Calculated properties

Calculations on Eu$_2$(CN$_2$)Cl$_2$ (C2/m) with r2SCAN and HSE06 yield a strongest infrared line of 2024 cm-1, a strongest infrared line's intensity of 4037 km/mol, a total infrared intensity of 5158 km/mol and a highest polar longitudinal frequency of 2112 cm-1. With r2SCAN+rVV10 and r2SCAN, we obtain for AgCuAl$_2$Te$_4$ (I$\bar{4}$) a strongest infrared line of 315 cm-1, a strongest infrared line's intensity of 624 km/mol, a total infrared intensity of 1628 km/mol and a highest polar longitudinal frequency of 331 cm-1. With r2SCAN+rVV10 and r2SCAN, we obtain for SnSO4 (Pnma) a strongest infrared line of 1025 cm-1, a strongest infrared line's intensity of 1458 km/mol, a total infrared intensity of 4828 km/mol and a highest polar longitudinal frequency of 1245 cm-1. With r2SCAN+U and HSE06, we obtain for Co-Cl boracite (Co$_3$B$_7$O$_{13}$Cl) (R3c) a strongest infrared line of 996 cm-1, a strongest infrared line's intensity of 2922 km/mol, a total infrared intensity of 21336 km/mol and a highest polar longitudinal frequency of 1413 cm-1.